Computed values

## the gas-phase dissociative ionization e⁻ + MoCp(OMe)2 → MoCp(OMe) + OCH3⁺ (rearranged) + 2 e⁻
B2GP-PLYP-D3(BJ)//ωB97X-D3(BJ) results
remark: not checked against measurements
thermochemical reaction threshold ΔE(0 K): 10.40 eV

## the gas-phase dissociative electron attachment e⁻ + SeCl(OiPr) → SeCl⁻ + OiPr
CCSD(T)//ωB97X-D3(BJ) results
remark: not checked against measurements
thermochemical reaction threshold ΔE(0 K): 0.07 eV

## gas-phase dissociative electron attachment e⁻ + Nb(NtBu)H2 → NbH2 + NtBu⁻
CCSD(T)//ωB97X-D3(BJ) results
remark: not checked against measurements; some of this molecule's thresholds have a large triples correction
thermochemical reaction threshold ΔE(0 K): 5.66 eV

## gas-phase dissociative ionization e⁻ + AlMe3(NCMe) → AlMe3 + MeCN⁺ + 2 e⁻, NCMe: acetonitrile
r2SCAN-D4//ωB97X-D3(BJ) results
remark: not checked against measurements
thermochemical reaction threshold ΔE(0 K): 12.45 eV

## gas-phase dissociative electron attachment e⁻ + AlF3(NCMe) → AlF2(NCMe) + F⁻, NCMe: acetonitrile
r2SCAN-D4//ωB97X-D3(BJ) results
remark: not checked against measurements
thermochemical reaction threshold ΔE(0 K): 3.69 eV

## gas-phase electron-impact dissociative ionization e + HfCl(NH2) → HfCl⁺ + NH2 + 2e
ωB97M-V//ωB97X-D3(BJ) results
remark: not checked against measurements; the spin-orbit correction may lower a closed shell slightly too much; spin-contaminated
thermochemical reaction threshold ΔE(0 K): 11.53 eV

## gas-phase dissociative ionization e⁻ + GeCl3(NMe2) → GeCl2(NMe2) + Cl⁺ + 2 e⁻
ωB97M-V//ωB97X-D3(BJ) results
remark: not checked against measurements
thermochemical reaction threshold ΔE(0 K): 16.77 eV

## the gas-phase ion-pair formation e⁻ + MgCl(NMe2) → Mg(NMe2)⁺ + Cl⁻ + e⁻
r2SCAN-D4//ωB97X-D3(BJ) results
remark: not checked against measurements; a ground state's spin is unsure
thermochemical reaction threshold ΔE(0 K): 7.90 eV

## the gas-phase dissociative electron attachment e⁻ + HfH3 → HfH2 + H⁻
PBE0-D3(BJ)//ωB97X-D3(BJ) results
remark: not checked against measurements
thermochemical reaction threshold ΔE(0 K): 2.53 eV

## gas-phase dissociative ionization e⁻ + GaMe(NH2) → GaMe + NH2⁺ + 2 e⁻
B2GP-PLYP-D3(BJ)//ωB97X-D3(BJ) results
remark: not checked against measurements
thermochemical reaction threshold ΔE(0 K): 13.21 eV

## gas-phase dissociative ionization e⁻ + YCl2(NHMe) → YCl2⁺ + NHMe + 2 e⁻
ωB97M-V//ωB97X-D3(BJ) results
remark: not checked against measurements
thermochemical reaction threshold ΔE(0 K): 10.60 eV

## the gas-phase dissociative electron attachment e⁻ + ScCl2(SMe) → ScCl(SMe)⁻ + Cl
CCSD(T)//ωB97X-D3(BJ) results
remark: not checked against measurements; spin-contaminated
thermochemical reaction threshold ΔE(0 K): 4.06 eV

## dissociative attachment process e + MoHF2 → F⁻ + MoHF in the gas phase
CCSD(T)//ωB97X-D3(BJ) results
remark: not checked against measurements
thermochemical reaction threshold ΔE(0 K): 2.02 eV

## gas-phase dissociative ionization e⁻ + MoCl(NCMe) → Mo(NCMe) + Cl⁺ + 2 e⁻, NCMe: acetonitrile
CCSD(T)//ωB97X-D3(BJ) results
remark: not checked against measurements; a ground state's spin is unsure
thermochemical reaction threshold ΔE(0 K): 17.43 eV

## ionizing collision of an electron with a free HfCl2(OH) molecule producing HfCl(OH) + Cl⁺ + 2e
CCSD(T)//ωB97X-D3(BJ) results
remark: not checked against measurements; the spin-orbit correction may lower a closed shell slightly too much
thermochemical reaction threshold ΔE(0 K): 17.89 eV

## gas-phase ion-pair dissociation e⁻ + TeHCl → TeH⁺ + Cl⁻ + e⁻
ωB97M-V//ωB97X-D3(BJ) results
remark: not checked against measurements
thermochemical reaction threshold ΔE(0 K): 7.94 eV

## gas-phase dissociative ionization e⁻ + SiH2(iBu) → SiH(iBu) + H⁺ + 2 e⁻
CCSD(T)//ωB97X-D3(BJ) results
remark: not checked against measurements
thermochemical reaction threshold ΔE(0 K): 16.45 eV

## dissociative ionization of gaseous Pb(OH)3 by electron impact to give Pb(OH)2 + OH⁺ + 2 e⁻
PBE0-D3(BJ)//ωB97X-D3(BJ) results
remark: not checked against measurements
thermochemical reaction threshold ΔE(0 K): 13.90 eV

## gas-phase EI fragmentation WF(OH) + e⁻ → [W(OH)]⁺ + F + 2e⁻
B2GP-PLYP-D3(BJ)//ωB97X-D3(BJ) results
remark: not checked against measurements; a ground state's spin is unsure
thermochemical reaction threshold ΔE(0 K): 13.77 eV

## the gas-phase ion-pair formation e⁻ + MgEt(NH2) → Mg(NH2)⁻ + C2H5⁺ + e⁻
CCSD(T)//ωB97X-D3(BJ) results
remark: not checked against measurements
thermochemical reaction threshold ΔE(0 K): 9.45 eV

## the gas-phase dissociative ionization e⁻ + Si(NMe2)2(NEtMe) → Si(NMe2)(NEtMe) + NMe2⁺ + 2 e⁻
ωB97M-V//ωB97X-D3(BJ) results
remark: not checked against measurements; a ground state's spin is unsure; the ion is taken intact, though it has a lower isomer
thermochemical reaction threshold ΔE(0 K): 10.69 eV

## gas-phase EI fragmentation SeOF4 + e⁻ → [SeOF3]⁺ + F + 2e⁻
r2SCAN-D4//ωB97X-D3(BJ) results
remark: not checked against measurements
thermochemical reaction threshold ΔE(0 K): 13.36 eV

## dissociative ionization of gaseous Sn(SiH3)3 by electron impact to give Sn(SiH3)2 + SiH3⁺ + 2 e⁻
CCSD(T)//ωB97X-D3(BJ) results
remark: not checked against measurements
thermochemical reaction threshold ΔE(0 K): 10.05 eV

## gas-phase dissociative electron attachment e⁻ + Pt(PMe3) → Pt⁻ + PMe3
ωB97M-V//ωB97X-D3(BJ) results
remark: not checked against measurements; includes a large, rough spin-orbit shift
thermochemical reaction threshold ΔE(0 K): 1.14 eV